First-principles data

We ran rev-vdW-DF2 on the band of the O-H stretch of OH bonded to Hf (one mode per cell) at the reacting site before the step O-H* + TaCl5 → O-TaCl4* + HCl on ($\bar{1}$11) facet of monoclinic HfO$_2$ hydroxylated to 2.3 terminal and 2.3 bridging OH sites per nm² (1.3 nm² surface cell) and found that its d$_{avg}$ of the bonds involved in the stretching mode is 0.972 Å.
When the band of the Si-O stretch of OH bonded to Hf and Si (one mode per cell) at the reacting site before the step O-Hf(NEtMe)(OH)2* + H2O → O-Hf(OH)3* + HNEtMe (earlier: Hf(NEtMe)4 binds at O-H and loses NEtMe as HNEtMe, then H2O replaces the grafted group's NEtMe with OH, releasing HNEtMe (twice)) on alpha-cristobalite SiO$_2$ (101) surface carrying 4.9 × 10¹⁴ single silanols/cm² (1.6 nm² surface cell) is calculated with r2SCAN+rVV10, the d$_{avg}$ of the bonds involved in the stretching mode is 1.662 Å and the longitudinal Cartesian force constant between the bonded atoms is 20.9 eV/Å².
When the band of the Si-N stretch of NH2 bonded to Si (mixed with the antisymmetric Si-N stretch of NH bonded to two Si; 4 modes per cell) at the reacting site before the step N-H* + Hf(NMe2)4 → N-Hf(NMe2)3* + HNMe2 on β-Si3N4(10-10) with 4.5 NH2 and 4.5 NH per nm² (1.3 nm² cell) is calculated with r2SCAN+rVV10, the d$_{avg}$ of the bonds involved in the stretching mode is 1.729 Å, the longitudinal Cartesian force constant between the bonded atoms is 19.7 eV/Å² and the proportion of the band due to the named motion is 73 %.
We ran DFT (PBEsol) on the band of the Si-O stretch of OH bonded to Si (mixed with the bend of OH bonded to Si; one mode per cell) at the reacting site after the step O-H* + HfCl4 → O-HfCl3* + HCl on Si(100)-(2×1), with one OH and one H on each dimer, and every OH on the same side of the row (1.2 nm² cell) (remark: the product may have lower forms) and found that its d$_{avg}$ of the bonds involved in the stretching mode is 1.678 Å.